DFT results

We ran r²SCAN + spin-orbit coupling on hole carriers in B3 Ba4 N6 Na1 [Im-3m] and found that its thermopower at 600 K for a doping level of 1e+18 cm⁻³ is 725 μV K⁻¹, its thermopower at 600 K for a doping level of 1e+19 cm⁻³ is 528 μV K⁻¹, its thermopower at 600 K for a doping level of 1e+20 cm⁻³ is 336 μV K⁻¹ and its thermopower at 600 K for a doping level of 1e+21 cm⁻³ is 178 μV K⁻¹.
We ran HSE06 + spin-orbit coupling on holes in Sn2GeF6 [P-1] and found that its thermopower at 600 K for a doping level of 1e+18 cm⁻³ is 702 μV K⁻¹, its thermopower at 600 K for a doping level of 1e+19 cm⁻³ is 503 μV K⁻¹, its thermopower at 600 K for a doping level of 1e+20 cm⁻³ is 306 μV K⁻¹ and its thermopower at 600 K for a doping level of 1e+21 cm⁻³ is 114 μV K⁻¹.
When hole carriers in dialuminum trisulfide [R-3c] is calculated with r²SCAN + spin-orbit coupling, the thermopower at 600 K for a doping level of 1e+18 cm⁻³ is 709 μV K⁻¹, the thermopower at 600 K for a doping level of 1e+19 cm⁻³ is 511 μV K⁻¹, the thermopower at 600 K for a doping level of 1e+20 cm⁻³ is 315 μV K⁻¹ and the thermopower at 600 K for a doping level of 1e+21 cm⁻³ is 140 μV K⁻¹.
We ran r²SCAN + spin-orbit coupling on hole carriers in Ba1 Cu1 La1 Se2 Te1 [Cmcm] (remark: The undoped crystal's own electrons and holes change the coefficient by 10 μV/K or more up to 10¹⁸ per cm³ at 900 K, and the second set's often at heavier doping and lower temperature too. Those values hang on the gap, and on giving electrons and holes the same relaxation time. r2SCAN usually makes a gap too narrow. HSE06 gives these bands a gap of 1.56 eV) and found that its thermopower at 600 K for a doping level of 1e+18 cm⁻³ is 596 μV K⁻¹, its thermopower at 600 K for a doping level of 1e+19 cm⁻³ is 399 μV K⁻¹, its thermopower at 600 K for a doping level of 1e+20 cm⁻³ is 214 μV K⁻¹ and its thermopower at 600 K for a doping level of 1e+21 cm⁻³ is 78 μV K⁻¹.
When hole carriers in tetragonal inverse spinel zinc orthogermanate is calculated with r²SCAN + spin-orbit coupling, the thermopower at 600 K for a doping level of 1e+18 cm⁻³ is 803 μV K⁻¹, the thermopower at 600 K for a doping level of 1e+19 cm⁻³ is 604 μV K⁻¹, the thermopower at 600 K for a doping level of 1e+20 cm⁻³ is 406 μV K⁻¹ and the thermopower at 600 K for a doping level of 1e+21 cm⁻³ is 210 μV K⁻¹.
We ran HSE06 + spin-orbit coupling on hole carriers in Al1 Ga1 Mg1 Se2 Te2 [P1] and found that its thermopower at 600 K for a doping level of 1e+18 cm⁻³ is 695 μV K⁻¹, its thermopower at 600 K for a doping level of 1e+19 cm⁻³ is 497 μV K⁻¹, its thermopower at 600 K for a doping level of 1e+20 cm⁻³ is 302 μV K⁻¹ and its thermopower at 600 K for a doping level of 1e+21 cm⁻³ is 130 μV K⁻¹.
When hole carriers in Ca2 Ga2 S3 Se2 [P-3m1] is calculated with HSE06 + spin-orbit coupling, the thermopower at 600 K for a doping level of 1e+18 cm⁻³ is 623 μV K⁻¹, the thermopower at 600 K for a doping level of 1e+19 cm⁻³ is 426 μV K⁻¹, the thermopower at 600 K for a doping level of 1e+20 cm⁻³ is 236 μV K⁻¹ and the thermopower at 600 K for a doping level of 1e+21 cm⁻³ is 68 μV K⁻¹.
We ran r²SCAN + spin-orbit coupling on mobile electrons in cubic disilver oxide [Pn-3m] (remark: The undoped crystal's own electrons and holes change the coefficient by 10 μV/K or more up to 10¹⁹ per cm³ at 300 K, up to 10¹⁹ at 600 K and up to 10²⁰ at 900 K, and the second set's often at heavier doping and lower temperature too. Those values hang on the gap, and on giving electrons and holes the same relaxation time. r2SCAN usually makes a gap too narrow. HSE06 gives these bands a gap of 0.99 eV) and found that its thermopower at 600 K for a doping level of 1e+18 cm⁻³ is -79 μV K⁻¹, its thermopower at 600 K for a doping level of 1e+19 cm⁻³ is -131 μV K⁻¹ and its thermopower at 600 K for a doping level of 1e+20 cm⁻³ is -127 μV K⁻¹.
When mobile electrons in platinum(IV) selenide [R-3m] is calculated with r²SCAN + spin-orbit coupling (remark: The undoped crystal's own electrons and holes change the coefficient by 10 μV/K or more up to 10¹⁸ per cm³ at 300 K, up to 10²⁰ at 600 K and up to 10²⁰ at 900 K, and the second set's often at heavier doping and lower temperature too. Those values hang on the gap, and on giving electrons and holes the same relaxation time. r2SCAN usually makes a gap too narrow. HSE06 gives these bands a gap of 0.46 eV), the thermopower at 600 K for a doping level of 1e+18 cm⁻³ is -160 μV K⁻¹, the thermopower at 600 K for a doping level of 1e+19 cm⁻³ is -208 μV K⁻¹, the thermopower at 600 K for a doping level of 1e+20 cm⁻³ is -265 μV K⁻¹ and the thermopower at 600 K for a doping level of 1e+21 cm⁻³ is -118 μV K⁻¹.
When hole carriers in germanium(II) fluoride [Pnma] is calculated with HSE06 + spin-orbit coupling, the thermopower at 600 K for a doping level of 1e+18 cm⁻³ is 775 μV K⁻¹, the thermopower at 600 K for a doping level of 1e+19 cm⁻³ is 577 μV K⁻¹, the thermopower at 600 K for a doping level of 1e+20 cm⁻³ is 381 μV K⁻¹ and the thermopower at 600 K for a doping level of 1e+21 cm⁻³ is 201 μV K⁻¹.
We ran r²SCAN + spin-orbit coupling on mobile electrons in Cd1 Cu2 Ge1 S2 Se2 [C2] (remark: The undoped crystal's own electrons and holes change the coefficient by 10 μV/K or more up to 10¹⁸ per cm³ at 600 K and up to 10¹⁹ at 900 K, and the second set's often at heavier doping and lower temperature too. Those values hang on the gap, and on giving electrons and holes the same relaxation time. r2SCAN usually makes a gap too narrow. HSE06 gives these bands a gap of 1.18 eV) and found that its thermopower at 600 K for a doping level of 1e+18 cm⁻³ is -280 μV K⁻¹, its thermopower at 600 K for a doping level of 1e+19 cm⁻³ is -134 μV K⁻¹ and its thermopower at 600 K for a doping level of 1e+20 cm⁻³ is -68 μV K⁻¹.
When hole carriers in Na2S4O6·2H2O [C2] is calculated with r²SCAN + spin-orbit coupling, the thermopower at 600 K for a doping level of 1e+18 cm⁻³ is 746 μV K⁻¹, the thermopower at 600 K for a doping level of 1e+19 cm⁻³ is 548 μV K⁻¹, the thermopower at 600 K for a doping level of 1e+20 cm⁻³ is 349 μV K⁻¹ and the thermopower at 600 K for a doping level of 1e+21 cm⁻³ is 148 μV K⁻¹.
When hole carriers in Al2 S8 Zn5 [I-4m2] is calculated with r²SCAN + spin-orbit coupling, the thermopower at 600 K for a doping level of 1e+18 cm⁻³ is 760 μV K⁻¹, the thermopower at 600 K for a doping level of 1e+19 cm⁻³ is 562 μV K⁻¹, the thermopower at 600 K for a doping level of 1e+20 cm⁻³ is 365 μV K⁻¹ and the thermopower at 600 K for a doping level of 1e+21 cm⁻³ is 177 μV K⁻¹.
When holes in Sb2SeS2 [R-3m] is calculated with r²SCAN + spin-orbit coupling (remark: The undoped crystal's own electrons and holes change the coefficient by 10 μV/K or more up to 10¹⁸ per cm³ at 600 K and up to 10¹⁹ at 900 K, and the second set's often at heavier doping and lower temperature too. Those values, of which some even have their sign reversed, hang on the gap, and on giving electrons and holes the same relaxation time. r2SCAN usually makes a gap too narrow. HSE06 gives these bands a gap of 0.76 eV), the thermopower at 600 K for a doping level of 1e+18 cm⁻³ is 510 μV K⁻¹, the thermopower at 600 K for a doping level of 1e+19 cm⁻³ is 498 μV K⁻¹, the thermopower at 600 K for a doping level of 1e+20 cm⁻³ is 305 μV K⁻¹ and the thermopower at 600 K for a doping level of 1e+21 cm⁻³ is 129 μV K⁻¹.
When hole carriers in Cr2 K2 O8 Sr1 [R-3m] is calculated with r²SCAN + spin-orbit coupling, the thermopower at 600 K for a doping level of 1e+18 cm⁻³ is 765 μV K⁻¹, the thermopower at 600 K for a doping level of 1e+19 cm⁻³ is 567 μV K⁻¹, the thermopower at 600 K for a doping level of 1e+20 cm⁻³ is 370 μV K⁻¹ and the thermopower at 600 K for a doping level of 1e+21 cm⁻³ is 184 μV K⁻¹.
When holes in KCd(NO2)3 [R3] is calculated with HSE06 + spin-orbit coupling, the thermopower at 600 K for a doping level of 1e+18 cm⁻³ is 769 μV K⁻¹, the thermopower at 600 K for a doping level of 1e+19 cm⁻³ is 571 μV K⁻¹, the thermopower at 600 K for a doping level of 1e+20 cm⁻³ is 372 μV K⁻¹ and the thermopower at 600 K for a doping level of 1e+21 cm⁻³ is 173 μV K⁻¹.
When hole carriers in Se2 Te1 [R-3m] is calculated with r²SCAN + spin-orbit coupling (remark: The undoped crystal's own electrons and holes change the coefficient by 10 μV/K or more up to 10¹⁹ per cm³ at 300 K, up to 10²⁰ at 600 K and up to 10²⁰ at 900 K, and the second set's often at heavier doping and lower temperature too. Those values, of which some even have their sign reversed, hang on the gap, and on giving electrons and holes the same relaxation time. r2SCAN usually makes a gap too narrow. HSE06 gives these bands a gap of 0.32 eV), the thermopower at 600 K for a doping level of 1e+18 cm⁻³ is -39 μV K⁻¹, the thermopower at 600 K for a doping level of 1e+19 cm⁻³ is 103 μV K⁻¹, the thermopower at 600 K for a doping level of 1e+20 cm⁻³ is 247 μV K⁻¹ and the thermopower at 600 K for a doping level of 1e+21 cm⁻³ is 88 μV K⁻¹.
We ran HSE06 + spin-orbit coupling on mobile electrons in C2 Na2 Pt1 [P-3m1] and found that its thermopower at 600 K for a doping level of 1e+18 cm⁻³ is -469 μV K⁻¹, its thermopower at 600 K for a doping level of 1e+19 cm⁻³ is -294 μV K⁻¹ and its thermopower at 600 K for a doping level of 1e+20 cm⁻³ is -123 μV K⁻¹.
We ran r²SCAN + spin-orbit coupling on hole carriers in molybdenum(IV) telluride [P-6m2] (remark: The undoped crystal's own electrons and holes change the coefficient by 10 μV/K or more up to 10¹⁹ per cm³ at 900 K, and the second set's often at heavier doping and lower temperature too. Those values hang on the gap, and on giving electrons and holes the same relaxation time. r2SCAN usually makes a gap too narrow. HSE06 gives these bands a gap of 1.25 eV) and found that its thermopower at 600 K for a doping level of 1e+18 cm⁻³ is 616 μV K⁻¹, its thermopower at 600 K for a doping level of 1e+19 cm⁻³ is 420 μV K⁻¹, its thermopower at 600 K for a doping level of 1e+20 cm⁻³ is 231 μV K⁻¹ and its thermopower at 600 K for a doping level of 1e+21 cm⁻³ is 108 μV K⁻¹.
When holes in Ag2ZnGeTe4 [I-4] is calculated with r²SCAN + spin-orbit coupling (remark: The undoped crystal's own electrons and holes change the coefficient by 10 μV/K or more up to 10¹⁹ per cm³ at 600 K and up to 10¹⁹ at 900 K, and the second set's often at heavier doping and lower temperature too. Those values, of which some even have their sign reversed, hang on the gap, and on giving electrons and holes the same relaxation time. r2SCAN usually makes a gap too narrow. HSE06 gives these bands a gap of 0.72 eV), the thermopower at 600 K for a doping level of 1e+18 cm⁻³ is 88 μV K⁻¹, the thermopower at 600 K for a doping level of 1e+19 cm⁻³ is 305 μV K⁻¹, the thermopower at 600 K for a doping level of 1e+20 cm⁻³ is 162 μV K⁻¹ and the thermopower at 600 K for a doping level of 1e+21 cm⁻³ is 62 μV K⁻¹.
When mobile electrons in Ba2 In1 La1 O5 [Cmc2_1] is calculated with r²SCAN + spin-orbit coupling, the thermopower at 600 K for a doping level of 1e+18 cm⁻³ is -478 μV K⁻¹, the thermopower at 600 K for a doping level of 1e+19 cm⁻³ is -283 μV K⁻¹ and the thermopower at 600 K for a doping level of 1e+20 cm⁻³ is -115 μV K⁻¹.
When mobile electrons in Pd1 S4 Se2 Ta2 [C2/m] is calculated with HSE06 + spin-orbit coupling, the thermopower at 600 K for a doping level of 1e+18 cm⁻³ is -13 μV K⁻¹, the thermopower at 600 K for a doping level of 1e+19 cm⁻³ is -14 μV K⁻¹, the thermopower at 600 K for a doping level of 1e+20 cm⁻³ is -23 μV K⁻¹ and the thermopower at 600 K for a doping level of 1e+21 cm⁻³ is -38 μV K⁻¹.
When hole carriers in Bi1 In1 O6 Sr2 [P2_1/c] is calculated with r²SCAN + spin-orbit coupling, the thermopower at 600 K for a doping level of 1e+18 cm⁻³ is 799 μV K⁻¹, the thermopower at 600 K for a doping level of 1e+19 cm⁻³ is 600 μV K⁻¹, the thermopower at 600 K for a doping level of 1e+20 cm⁻³ is 403 μV K⁻¹ and the thermopower at 600 K for a doping level of 1e+21 cm⁻³ is 213 μV K⁻¹.
When electrons in CuAlTe2 [I-42d] is calculated with HSE06 + spin-orbit coupling, the thermopower at 600 K for a doping level of 1e+18 cm⁻³ is -658 μV K⁻¹, the thermopower at 600 K for a doping level of 1e+19 cm⁻³ is -461 μV K⁻¹, the thermopower at 600 K for a doping level of 1e+20 cm⁻³ is -273 μV K⁻¹ and the thermopower at 600 K for a doping level of 1e+21 cm⁻³ is -116 μV K⁻¹.